Calculated properties

Ag2Sn2Te3 (P-3m1); HSE06; theoretical minimum direct energy gap 1.03 eV
wolframite-type GaTaO4 (P2/c, No. 13); HSE06; theoretical minimum direct energy gap 5.38 eV